* AgScTe2 (P3m1, no. 156), neutral Ag monovacancy (V_Ag): r2SCAN+rVV10 ΔM_tot per vacancy 0.00 μB
* GdHO (gadolinium hydride oxide) (Pnma, no. 62), neutral Gd monovacancy (V_Gd): DFT (r2SCAN) ΔM_tot per vacancy 6 μB
* Hg4Ir4O13 (F-43m, no. 216), neutral O monovacancy (V_O): DFT (r2SCAN) ΔM_tot per vacancy 0.04 μB
* Ca3Ga2V3O12 (Ia-3d, no. 230), neutral Ga monovacancy (v_Ga): DFT (r2SCAN) ΔM_tot per vacancy -3 μB
* layered perovskite Sr2RuO4 (I4/mmm), neutral O vacancy: DFT (r2SCAN) ΔM_tot per vacancy 0.85 μB
* Gd3AuO6 (P-1), neutral O vacancy: DFT (r2SCAN) ΔM_tot per vacancy 0.00 μB
* HfPtSn (F-43m), neutral Pt vacancy: DFT (r2SCAN) ΔM_tot per vacancy 0.00 μB
* HgMo2Te4 (P-3m1, no. 164), neutral Te monovacancy (V_Te): r2SCAN+rVV10 ΔM_tot per vacancy 0.00 μB
* Zn2H2O (I-4m2, no. 119), neutral Zn monovacancy (V_Zn): DFT (r2SCAN) ΔM_tot per vacancy 0.00 μB
* LiVO3 (R-3), neutral O vacancy: r2SCAN+U ΔM_tot per vacancy 2 μB
* Ca8Cd2As2S7 (R-3m, no. 166), neutral S monovacancy (V_S): r2SCAN+rVV10 ΔM_tot per vacancy 0.00 μB
* Sc4CuAu3 (Im-3m, no. 229), neutral Cu monovacancy (V_Cu): DFT (r2SCAN) ΔM_tot per vacancy 0.00 μB
* Ni2Pd4GaSi5 (Pmc21), neutral Ga vacancy: DFT (r2SCAN) ΔM_tot per vacancy 0.00 μB
* MAX-phase chromium aluminium carbide, neutral Al monovacancy (V_Al): DFT (r2SCAN) ΔM_tot per vacancy 0.83 μB
* Bi2CoO3(SO4) (Pbcm, no. 57), neutral O monovacancy (V_O): r2SCAN+U+rVV10 ΔM_tot per vacancy 0.00 μB
* NdOsGeSi2 (I4mm, no. 107), neutral Nd monovacancy (V_Nd): DFT (r2SCAN) (remark: 4f moments left out) ΔM_tot per vacancy 0.00 μB
* YAgTe2 (P-421m, no. 113), neutral Ag monovacancy (V_Ag): DFT (r2SCAN) ΔM_tot per vacancy 0.00 μB
* Zr13Pd10Cu3Sn13 (P1, no. 1), neutral Zr monovacancy (V_Zr): DFT (r2SCAN) ΔM_tot per vacancy 0.00 μB
* Ca8As2S5 (P21/c, no. 14), neutral S monovacancy (V_S): DFT (r2SCAN) ΔM_tot per vacancy 0.00 μB
* Mg3Ni5Pt (P6322, no. 182), neutral Mg monovacancy (V_Mg): DFT (r2SCAN) ΔM_tot per vacancy 1.6 μB
* GeSe (germanium monoselenide) (R-3m, no. 166), neutral Se monovacancy (V_Se): r2SCAN+D4 ΔM_tot per vacancy 0.00 μB
* Na3Li4SrAg2Mg2Te8 (C2/m, no. 12), neutral Na monovacancy (V_Na): DFT (r2SCAN) ΔM_tot per vacancy 0.00 μB
* HfZr2S6 (P-31m, no. 162), neutral S monovacancy (V_S): r2SCAN+rVV10 ΔM_tot per vacancy 0.00 μB
* Ba2ScS3 (C2/m), neutral S vacancy: r2SCAN+rVV10 ΔM_tot per vacancy 0.08 μB